Simulation summary

Task: estimate the ωB97M-V//ωB97X-D3(BJ) result for gaseous GaMe(OAc) (name: (acetato)(methyl)gallium) (remark: not checked against measurements).
Answer: vertical ionisation energy (VIE) 7.59 eV, AIE 6.31 eV, EA_v 0.87 eV, EA_ad 1.53 eV and vertical detachment energy of the anion 2.13 eV